DFT results

1. Sc substituting for Ni at the NiSi(001)/Si(001) interface, 1.12×10¹⁴ per cm²: r2SCAN (remark: another sort of site lies lower; a nearly equal site gives another shift; the contact is strongly strained; an idealized interface; this method failed its lab check) E$_{rel}$ of an interstitial in bulk Si vs. the main interface site 3.32 eV, ΔE (interface interstitial minus main interface site) -0.10 eV, substitutional site energy on the Ni site at the interface, relative to the main interface site 0.00 eV, energy relative to the main interface site (Ni site, third atomic layer of NiSi) 0.07 eV, energy on the Ni site in the fourth atomic layer of NiSi relative to the main interface site 0.31 eV, ΔE (substituting for Ni in bulk NiSi, relative to the main interface site) 2.32 eV